* (100)-oriented Cd4FeOSe4 surface (space group I-4, tetragonal), 4.5 Å film: r2SCAN net magnetization 0.4 μB per atom
* (100)-oriented Li3UO4 surface (space group I4/mmm, tetragonal), 8.9 Å film: PBEsol+U net magnetization 0.1 μB per atom
* (110)-oriented NiAlS2 surface (space group I-42d, tetragonal), 5.5 Å film: r2SCAN net magnetization 0.2 μB per atom
* BaSrAu4, (100)-oriented film, about 7 Å thick ({11-20} on the underlying hexagonal axes), with Ni for the outermost Au: PBEsol net magnetization 0.2 μB per atom
* (110)-oriented ZrNbMn2 surface (space group Fm-3m, cubic), 8.7 Å film: HSE06 net magnetization 1.3 μB per atom
* Mg4CuO5 (space group I4/m, tetragonal): PBEsol net magnetization 0.0 μB per atom
* ScMnFeCoC (space group Pmmm, orthorhombic): HSE12 net magnetization 1.4 μB per atom
* RhMnSe4 (space group P2/m, monoclinic), 2D slab, 1 layer: r2SCAN+rVV10 net magnetization 0.5 μB per atom
* rutile VO2 (space group P42/mnm), (110) surface, 12.8 Å film: r2SCAN+D3(BJ)-ATM net magnetization 0.3 μB per atom
* FeNi4Al (space group C2/m, monoclinic): PBEsol+SOC net magnetization 0.6 μB per atom
* Rh3CoAl4 (space group P4/mmm, tetragonal): PBEsol net magnetization 0.0 μB per atom
* Ni7PtCu (space group Fmm2, orthorhombic): PBEsol net magnetization 0.5 μB per atom
* (100)-oriented YMn2PN surface (space group Cmcm, orthorhombic), 5.4 Å film: HSE12s net magnetization 1.8 μB per atom
* Sc3Ir2Co (space group Cmmm), (010) surface, 13.4 Å film: r2SCAN+rVV10 net magnetization 0.1 μB per atom
* ScHfIrCo (space group F-43m, cubic): r2SCAN net magnetization 0.3 μB per atom
* Mn2Ga2Si (space group P-3m1, trigonal): r2SCAN net magnetization 1.0 μB per atom